amorphous InGaZnO4 of low density (5.53 g/cm³), O atom (bonded to 1 In, 1 Ga and 2 Zn; 2.70 Å from the defect) at an O vacancy holding one H (charge -1; as H on metal; the missing O was bonded to 2 In, 1 Ga and 1 Zn; nearest metals Zn at 1.6 Å, In at 2.0 Å, In at 2.7 Å, Ga at 3.3 Å and Zn at 3.4 Å) by HSE06 on r2SCAN geometries (remark: such values missed their lab check; a learned potential made the glass; metals trap two of the electrons, and in HSE06 such forms are almost never as stable as charge +1; includes a lasting rearrangement of the glass) => nuclear quadrupole coupling constant C_Q of ¹⁷O -3.93 MHz